According to HSE06, the W–Si complex (W_{Hf}–Si_{Hf}) in monoclinic hafnium(IV) oxide (#14) (charge -2, spin 1, about C1 symmetry, nucleus: O with 3 Hf at 2.07 to 2.12 Å, 3.84 Å from the atom with the most spin) (remark: may be spin-contaminated) has a smallest-magnitude principal value of the ¹⁷O hyperfine tensor of 20.3 MHz, an intermediate-magnitude principal value of the ¹⁷O hyperfine tensor of 20.8 MHz, an oxygen-17 hyperfine interaction tensor eigenvalue farthest from zero of 28.0 MHz and a core contribution to the ¹⁷O Fermi contact term of -1.46 MHz. According to HSE06, the vacancy–Nb complex (v_{O}–Nb_{Zr}) in monoclinic zirconium(IV) oxide (charge 0, spin 1/2, on the O site with 4 Zr at a mean 2.21 Å, about C1 symmetry, nucleus: O with 1 Nb at 2.04 Å and 2 Zr at 2.07 to 2.14 Å, 2.04 Å from the atom with the most spin) has a smallest-magnitude principal value of the ¹⁷O hyperfine tensor of 5.96 MHz, an intermediate-magnitude principal value of the ¹⁷O hyperfine tensor of 7.50 MHz, an oxygen-17 hyperfine interaction tensor eigenvalue farthest from zero of -7.74 MHz and a core contribution to the ¹⁷O Fermi contact term of 2.26 MHz. According to HSE06, a substitutional Rh impurity at the Ge site (Rh_{Ge}) in rutile germanium(IV) oxide (#136) (charge 0, spin 1/2, about D2h symmetry, nucleus: O with 2 Ge at 1.88 Å and 1 Rh at 1.93 Å, 1.93 Å from the atom with the most spin, mean of 2 alike) has a smallest-magnitude principal value of the ¹⁷O hyperfine tensor of 7.73 MHz, an intermediate-magnitude principal value of the ¹⁷O hyperfine tensor of 8.64 MHz, an oxygen-17 hyperfine interaction tensor eigenvalue farthest from zero of -38.3 MHz and a core contribution to the ¹⁷O Fermi contact term of 12.3 MHz. According to HSE06, the S–S complex (S_{O}–S_{O}) in alpha-quartz silicon(IV) oxide (#154) (charge +1, spin 1/2, about C2 symmetry, nucleus: O with 2 Si at 1.60 to 1.62 Å, 3.08 Å from the atom with the most spin, mean of 2 alike) has a smallest-magnitude principal value of the ¹⁷O hyperfine tensor of 0.21 MHz, an intermediate-magnitude principal value of the ¹⁷O hyperfine tensor of 1.29 MHz, an oxygen-17 hyperfine interaction tensor eigenvalue farthest from zero of 1.47 MHz and a core contribution to the ¹⁷O Fermi contact term of 0.14 MHz. According to HSE06, the S–Fe complex (S_{O}–Fe_{Ga}) in monoclinic gallium sesquioxide (charge 0, spin 5/2, on the O site with 3 Ga at a mean 1.91 Å and the Ga site with 6 O at a mean 2.00 Å, about C1 symmetry, nucleus: O with 3 Ga at 1.86 to 2.10 Å and 1 Fe at 2.01 Å, 2.01 Å from the atom with the most spin) has a smallest-magnitude principal value of the ¹⁷O hyperfine tensor of -6.42 MHz, an intermediate-magnitude principal value of the ¹⁷O hyperfine tensor of -6.79 MHz, an oxygen-17 hyperfine interaction tensor eigenvalue farthest from zero of -14.5 MHz and a core contribution to the ¹⁷O Fermi contact term of 2.47 MHz. At the HSE06 level, the La–Cl complex (La_{Al}–Cl_{O}) in α-aluminum(III) oxide (#167) (charge 0, spin 1/2, about C1 symmetry, nucleus: O with 3 Al at 1.82 to 1.86 Å and 1 La at 2.17 Å, 2.17 Å from the atom with the most spin) (remark: this charge is never the stable one) shows a smallest-magnitude principal value of the ¹⁷O hyperfine tensor of -71.7 MHz, an intermediate-magnitude principal value of the ¹⁷O hyperfine tensor of -72.6 MHz, an oxygen-17 hyperfine interaction tensor eigenvalue farthest from zero of -89.9 MHz and a core contribution to the ¹⁷O Fermi contact term of 2.93 MHz. At the HSE06 level, N on O's site next to Ta on Hf's site in HfZrO4 (Pc) (polar orthorhombic phase, Hf and Zr in alternate (001) planes, charge +1, spin 1/2, on the O site with 2 Hf and 1 Zr at a mean 2.11 Å, about C1 symmetry, nucleus: O with 2 Zr at 2.03 to 2.15 Å and 1 Hf at 2.14 Å, 2.86 Å from the atom with the most spin) (remark: this charge is never the stable one) shows a smallest-magnitude principal value of the ¹⁷O hyperfine tensor of -3.66 MHz, an intermediate-magnitude principal value of the ¹⁷O hyperfine tensor of -3.74 MHz, an oxygen-17 hyperfine interaction tensor eigenvalue farthest from zero of -13.5 MHz and a core contribution to the ¹⁷O Fermi contact term of 2.49 MHz. According to HSE06, a substitutional Co impurity at the La site (Co_{La}) in hexagonal lanthanum sesquioxide (#164) (charge +2, spin 3, about Cs symmetry, nucleus: O with 1 Co at 1.84 Å and 3 La at 2.40 Å, 1.84 Å from the atom with the most spin) (remark: a lower, rearranged state exists) has a smallest-magnitude principal value of the ¹⁷O hyperfine tensor of -6.69 MHz, an intermediate-magnitude principal value of the ¹⁷O hyperfine tensor of -7.00 MHz, an oxygen-17 hyperfine interaction tensor eigenvalue farthest from zero of -20.3 MHz and a core contribution to the ¹⁷O Fermi contact term of 8.22 MHz.